DFT results

Calculations on trigonal ordered Hg₀.₅Zn₀.₅S (P3m1) with r2SCAN yield a calculated VBM–CBM gap of 0.6 eV.

With BLYP, we obtain for orthorhombic AlScYN₃ (Imm2) (at p = 12 GPa) a harmonic average of the effective mass of holes over crystal directions of 0.405 m_0.

Calculations on cubic Co₂CuP₂I₂ (F-43m) (in the unit cell of CuRh₂P₂I₂) with PBE yield a total magnetic moment per atom of 0.1 μB per atom.

With PBE+D3, we obtain for monoclinic BiSbTe₃ (P2/m) an average volume per atom of 34 Å3/atom.

With PET-OMat-S (machine-learned potential), we obtain for BaFe2Te3 (Cmcm) a lowest zone-center optical phonon frequency (negative if imaginary) of 22.40 cm-1.

With PBEsol, we obtain for CsRbYTlCl6 (F-43m) a calculated lowest direct bandgap of 3.815 eV.

Calculations on tetragonal TaK₃O₈ (I-42m) (+0.75% equibiaxial strain in (001)) with r²SCAN+D3(BJ)-ATM yield a conduction-band effective mass of 1.50 m_0.

Calculations on tetragonal Ni₂NCl (P-4m2) with PET-OMat-S (machine-learned potential) yield a GH of 14.75 GPa, a VRH Young's modulus of 41.63 GPa, a second-order elastic constant C11 of 115.1 GPa, a second-order elastic constant C12 of 25.09 GPa, a second-order elastic constant C13 of 75.27 GPa and a second-order elastic constant C33 of 200.9 GPa.

Calculations on NbW3O8 (Cmmm) (+1.5% uniaxial strain along [001]) with PET-OMAD-S (machine-learned potential) (remark: doubtful: the cells may differ in a second way, such as a distortion that only some of them made, so their differences needn't come from the stated change) yield an average volume per atom of 11 Å3/atom.

Calculations on tetragonal ZrO₂ (P4₂/nmc) (-0.8% equibiaxial strain in (001)) with PBE0@PBE yield a calculated VBM–CBM gap of 6.8 eV. When unstrained ZrO2 (tetragonal, P42/nmc) is measured, the band gap is 5.8 eV.

Calculations on rhombohedral ordered IrGe₀.₂₅Si₀.₇₅ (R3) with PBEsol yield an average volume per atom of 14 Å3/atom.

Calculations on trigonal CrMo₂Zr₃N₆ (P3m1) with r2SCAN (remark: not the ground state; doubtful: it includes the strain energy of another functional's geometry) yield a formation enthalpy of -1.0 eV per atom.

Calculations on hexagonal NbP (P6₃/mmc) with LAK yield a DOS within ~0.2 eV of EF of 0.691 states/eV per atom.

Calculations on TaNb4C5 (Amm2) with PET-OMat-S (machine-learned potential) (remark: without LO-TO splitting) yield a highest phonon wavenumber at q = 0 (without LO–TO splitting) of 525 cm-1.

Calculations on tetragonal Cu₂AgNi (I-4m2) (-2.4% axial strain in the [110] direction) with r2SCAN yield a unit cell dimension a of 3.663 Å, a lattice constant c of 7.475 Å, a crystallographic density Dx of 9.726 g cm⁻³, an average nearest-neighbor distance ⟨dNN⟩ of 2.560 Å, a shortest Cu–neighbor distance in the first coordination shell of 2.560 Å and a first-shell Cu bond distance (max.) of 2.620 Å.

Calculations on hexagonal TiPBr (P-6m2) ((0001) plane strained biaxially by +1.5%, remaining dimensions unchanged) with r²SCAN+rVV10 yield a strain energy per atom of 4.554 meV atom⁻¹ and a mean biaxial stress (tension positive) of 2.258 GPa.

Calculations on monoclinic ordered MgS₀.₂₅Se₀.₂₅Te₀.₅ (Pm) with PBE0@PBE yield a calculated VBM–CBM gap of 3.4 eV.

Calculations on tetragonal VBiLi₂O₆ (P4/m) (at p = 6 GPa) with PBE yield a calculated VBM–CBM gap of 0.0 eV.

With r²SCAN+rVV10, we obtain for WMoTeSe3 (P1) (-1% uniaxial strain along [001]) a unit cell dimension a of 3.367 Å, a lattice parameter b of 5.754 Å, a lattice constant c of 13.92 Å, a crystallographic density Dx of 8.165 g cm⁻³, an average nearest-neighbor distance ⟨dNN⟩ of 2.554 Å and a shortest Se–neighbor distance in the first coordination shell of 2.518 Å.

Calculations on rhombohedral AlTiLaScO₆ (R3) with SevenNet-l3i5 (machine-learned potential) yield an average volume per atom of 12 Å3/atom.

With optB88-vdW, we obtain for CdHgSe2 (P3m1) (-1.2% uniaxial strain along [1-100]) (remark: without LO-TO splitting) a highest phonon wavenumber at q = 0 (without LO–TO splitting) of 173 cm-1.

With MACE-MPA-0 (machine-learned potential), we obtain for rhombohedral V₂BiTaLi₄O₁₂ (R3) an average volume per atom of 11 Å3/atom.

With r2SCAN, we obtain for orthorhombic AlIn₂PAs₂ (Imm2) a conduction-band effective mass of 0.08 m_0.

Calculations on a sheet of Hf6S10TeSe with PBE yield a calculated lowest direct bandgap of 0.694 eV.